DFT results

An In atom (bonded to 5 O; to 6 O without the defect; 3.91 Å from the defect) at interstitial H (charge -1; as a hydroxyl; nearest metals Zn at 2.3 Å, Zn at 2.4 Å, Zn at 2.5 Å, In at 2.5 Å and Zn at 2.8 Å) in amorphous multicomponent oxide with In, Ga and Zn cations in a mole ratio of 5:1:6 was studied in r2SCAN (remark: such values missed their lab check, which had only other elements; a learned potential made the glass; it may ionize in a larger cell; metals trap two of the electrons, and in HSE06 such forms are almost never as stable as charge +1; the sign means little, as η is near 1), where its nuclear quadrupole interaction constant C_Q(¹¹⁵In) equals 153 MHz and its EFG tensor asymmetry equals 0.93.

Within HSE06, V_In close to the interface of HfO2 and In-terminated InAs(001) (1.0 Å into the InAs from interface 2, the lower cation-terminated (001) face of InAs against HfO2, at a site bonded to 2 As + 2 O, Fermi level at the VBM of InAs, against tetragonal In) (remark: one site in one model; the defect moves or rebonds away from this site; a hybrid's energy for a metal is a doubtful reference; not checked against measurements) is found to have a formation energy of the +3 charge state of 0.47 eV, a formation energy of the +2 charge state of 1.02 eV, a formation energy of the +1 charge state of 1.03 eV, a formation energy of the 0 charge state of 2.01 eV and a formation energy of the -1 charge state of 2.70 eV.

C-site S paired with C-site N in 4H-SiC (in its lowest form at each charge) was studied in HSE06 (remark: not checked against measurements), where its Ω_rel at q = 0 equals 9.7 Å3, its slope of the defect formation energy versus biaxial strain in the (001) plane (tensile positive) for charge state 0 equals -319 meV/%, its strain derivative of the defect formation energy for uniaxial stress along [100] (tensile strain positive), charge state 0, minimum over defect orientations equals -152 meV/% and its strain derivative of the defect formation energy for uniaxial stress along [100] (tensile strain positive), charge state 0, maximum over defect orientations equals -75 meV/%.

Within r²SCAN on HSE06 geometries, Al on Si's site next to Al on Si's site in ZrSiO4 (I41/amd) (charge -1, spin 1/2, about Cs symmetry, nucleus: O with 1 Al at 1.73 Å and 2 Zr at 2.05 to 2.20 Å, 2.78 Å from the atom with the most spin, mean of 2 alike) (remark: this charge is never the stable one; the sign means little, as η is near 1) is found to have a ¹⁷O NQCC of 0.43 MHz.